First-principles data

Calculations on the elementary step NHNH* → 2NH* on the Ru(0001) surface with harmonic transition-state theory on rev-vdW-DF2 (remark: this method missed its lab check on barriers) yield a log₁₀ of the forward rate constant k_f (s⁻¹) at 200 °C of 6.7, a log₁₀ of the forward rate constant k_f (s⁻¹) at 300 °C of 7.9, a log₁₀ of the forward rate constant k_f (s⁻¹) at 400 °C of 8.7, a log10 of the reverse reaction rate per site in s⁻¹ at unit coverages and 300 °C of -12.1 and a log10 of the reaction probability per gas-surface collision at 300 °C of 0.0. With harmonic transition-state theory on r²SCAN+rVV10//rev-vdW-DF2, we obtain for the elementary step *AlF + *H → *Al + *HF over Mo(111) (remark: the same calculation in rev-vdW-DF2 missed its lab check on barriers) a log₁₀(k_1/s⁻¹), forward step, per site with θ = 1 for each adsorbed reactant, T = 200 °C of -10.3, a log₁₀(k_1/s⁻¹), forward step, per site with θ = 1 for each adsorbed reactant, T = 300 °C of -6.2, a log₁₀(k_1/s⁻¹), forward step, per site with θ = 1 for each adsorbed reactant, T = 400 °C of -3.2 and a log10 of the reverse reaction rate per site in s⁻¹ at unit coverages and 300 °C of 9.4. With harmonic transition-state theory on r²SCAN+rVV10//rev-vdW-DF2, we obtain for H loss from cyclo[C(CH2CH3)CH2CH2CH2CH2]* to the surface, giving cyclo[C(CH2CH3)CH2CH2CH2CH]* + H*, on Rh(111) (remark: the same calculation in rev-vdW-DF2 missed its lab check on barriers; the slab's lower magnetic state isn't used) a log₁₀ of the forward rate constant k_f (s⁻¹) at 200 °C of 10.8, a log₁₀ of the forward rate constant k_f (s⁻¹) at 300 °C of 11.1, a log₁₀ of the forward rate constant k_f (s⁻¹) at 400 °C of 11.3 and a log10 of the reverse reaction rate per site in s⁻¹ at unit coverages and 300 °C of 4.6. Calculations on the reaction AlH3Cl* → AlH3* + Cl* on Ir(111) with harmonic transition-state theory on RPBE//rev-vdW-DF2 (remark: a bond is so stretched that an adsorbate may be little more than its pieces; the barrier may be far too high, as the path may not begin at the reactant's lowest pose) yield a log₁₀ of the forward rate constant k_f (s⁻¹) at 200 °C of -3.8, a log₁₀ of the forward rate constant k_f (s⁻¹) at 300 °C of -1.0, a log₁₀ of the forward rate constant k_f (s⁻¹) at 400 °C of 1.0 and a log10 of the reverse reaction rate per site in s⁻¹ at unit coverages and 300 °C of 11.2.